First-principles data

[r2SCAN meta-GGA] NbV2Pt (Ama2): energy of formation = -0.46 eV/atom